First-principles data

| compound | space group | system | functional | unpaired electrons (charge +1) | unpaired electrons (charge 0) |
|---|---|---|---|---|---|
| DyMoO4Cl | C2/m | Cl on O's site, site 8j at 0.2 0.31 0.15 | r2SCAN with HSE06 band edges | 0.00 | 1 |